First-principles data

Compound & Space group & System & Method & Remark & Result \\
\hline
trigonal Cd2 Cs1 Sb2 Tl1 & P-3m1 & - & r²SCAN & doubtful: it relaxed to a cell whose proportions differ from the given one's by over 8% & E_f -0.31 eV/atom \\
tetragonal F6 Li1 Ta1 & P42/mcm & - & PET-MAD-S 1.6 (machine-learned potential) & - & average volume per atom 12.0 Å³/atom \\
cubic Mn1 Pt12 Ti3 & Im-3m & same cell size and shape as MnCr3Pt12 & PBEsol+DMFT & - & highest long-lived on-site d-electron moment in the paramagnetic (PM) phase 4.120 μB; instantaneous d-shell moment (maximum over sites) 4.197 μB \\
Sr4Se3 & R-3m & - & rev-vdW-DF2 & - & DOS within ~0.2 eV of EF 0.254 states/eV per atom \\